gaseous TaOCl, name: chlorooxotantalum / PBE0-D3(BJ)//ωB97X-D3(BJ) (remark: not checked against measurements) / anion vertical detachment energy 1.83 eV
gaseous BF3(OMe2), name: (dimethyl ether)trifluoroboron / ωB97M-V//ωB97X-D3(BJ) (remark: not checked against measurements; spin-contaminated) / anion vertical detachment energy (the anion is in loosely held pieces) 5.39 eV
gaseous RuF5, name: ruthenium pentafluoride / B2GP-PLYP-D3(BJ)//ωB97X-D3(BJ) (remark: not checked against measurements; a ground state's spin is unsure; spin-contaminated) / anion vertical detachment energy 5.67 eV
gaseous NCl2, name: nitrogen dichloride / ωB97M-V//ωB97X-D3(BJ) (remark: not checked against measurements; spin-contaminated) / anion vertical detachment energy (the anion is in loosely held pieces) 4.10 eV